Calculated properties

Compound & Symmetry & System & Theory & Remark & Result \\
\hline
Pb2ScNaO6 & R3, #146 & - & r2SCAN & - & lattice constant a 5.587 Å; lattice constant c 14.74 Å \\
PtNbS3Se & Pm, #6 & - & BEEF-vdW & - & density of states within about 0.4 eV of the Fermi level 0.502 states/eV per atom \\
ZnCd3S3Te & P3m1, #156 & neutral Zn antisite on the Te site, calculated in a cell of 32 atoms & HSEsol & - & calculated widest gap near the Fermi level 0.441 eV; calculated gap between filled and empty levels 0.441 eV \\
Hf6Sn2Ge & P-62m & (10-10) surface, 13.1 Å film & r2SCAN & - & density of states within about 0.2 eV of the Fermi level 0.702 states/eV per atom \\
VW2CN2 & P-6m2 & Mo substituting for W, 1 in 8 & AM05 & doubtful: it includes the strain energy of another functional's geometry & substitution energy -0.16 eV \\
MnNa2GeO4 & Pc, #7 & neutral Mn-site vacancy, calculated in a cell of 32 atoms & DD-RSH-CAM & doubtful & calculated widest gap near the Fermi level 4.851 eV \\
(100)-oriented TaTiAlO6 surface & P4_2nm, #102 & 9.2 Å thick film & PBEsol & - & ionization potential 7.86 eV \\
Te2As2Se & R-3m, #166 & - & HSE06+D3 & - & lattice constant a 3.925 Å; lattice constant c 29.26 Å; density 6.178 g/cm³; mean distance to the nearest neighbour 2.781 Å; mean spacing of the layers 9.754 Å \\
Y2ScInN4 & Cmmm & neutral In vacancy, 32-atom cell, from the pure elements & r2SCAN & - & defect formation energy 4.66 eV \\
Ba3Au2In7 & R-3m & - & r2SCAN+SOC & doubtful: it includes the strain energy of another functional's geometry & energy of formation -0.56 eV per atom \\
Cu2GeS3 & Imm2 & - & PBEsol & - & volume 18.0 Å³ per atom \\
LiZrPdAl & F-43m & Ta substituting for Zr, 1 in 8 & r2SCAN+SOC & - & substitution energy 1.82 eV \\